Computed values

r2SCAN+rVV10 predicts that the ordered Mg0.5Zn0.5O(0 1 0) surface (Pmc2_1, no. 26) (film 22.4 angstroms in thickness) has an electron affinity of 3.1 eV.
DFT (LDA) gives the hafnium dioxide(1 0 0) surface (P4_2/nmc, no. 137) (film 7.2 angstroms in thickness) an electron affinity of 2.8 eV. When HfO2 (phase not stated) is measured, the electron affinity is 2.5 eV.
DFT-PBE predicts that the strontium nitride fluoride(11-20) surface (R-3m, no. 166) (film 3.8 angstroms in thickness) has an electron affinity of 1.7 eV.
DFT (LDA) predicts that the copper gallium disulfide(11-20) surface (P3m1, no. 156) (film 7.5 angstroms in thickness) has an electron affinity of 4.3 eV.